Y3O4Cl (space group Cmcm); r²SCAN + SOC; magnitude of the valence-band spin splitting 0.00 meV; valence-band spin-splitting strength αv 0.00 eV Å; magnitude of the conduction-band spin splitting 0.00 meV; conduction-band spin-splitting coefficient α 0.00 eV Å